Calculated properties

compound & case & method & remark & result \\
\hline
SiO2(101) (α-cristobalite, 4.9 single SiOH/nm²) & MoCl5 adsorbed, 1.63 nm² surface unit cell & transition-state theory on r2SCAN+rVV10 & not checked against measurements; includes a surface proton's move & activation energy for molecular desorption from the Arrhenius equation at 250 °C 1.03 eV; log10(ν_des / s⁻¹) for desorption of the intact molecule at 250 °C 18.7; log10[k_des,mol (s⁻¹)] at 150 °C 6.5; log10[k_des,mol (s⁻¹)] at 250 °C 8.8; log10[k_des,mol (s⁻¹)] at 350 °C 10.4; log10[k_des,mol (s⁻¹)] at 450 °C 11.5 \\
Cs adatom on suspended graphene containing a divacancy (DV) & - & HSE06+rVV10 on r2SCAN+rVV10 geometries & not checked against measurements & through-plane migration barrier across the sheet from the landing site 8.19 eV \\
a-GaZnO (Ga:Zn = 1:1) & Zn atom (neighbours O at 1.93, 2.00 and 2.03 Å; H at 1.60 Å; nearest metal Ga at 2.90 Å; 1.6 Å from the defect) at interstitial H (charge -1; as H on metal; nearest metals Zn at 1.6 Å, Zn at 1.9 Å, Ga at 2.2 Å, Ga at 3.0 Å and Ga at 3.1 Å) & DFT (r2SCAN) & not checked against measurements; a learned potential made the glass; usually not the lowest form at this charge; without the cell's charged background, about 0.2 eV higher per unit of positive charge; with the core hole its sign may differ & initial-state Zn 1s binding energy relative to the average for zinc in the defect-free film 0.36 eV; Zn 1s BE shift (initial state only, same atom, defective minus pristine) -0.19 eV \\
PtSi(011) surface step from SiH4* + Cl* to SiH3* + HCl* (terminating layer Si, crystal axes b < a < c) & - & optB88-vdW//rev-vdW-DF2 & not checked against measurements & reaction energy relative to isolated adsorbed species, without coadsorbate interactions 0.67 eV \\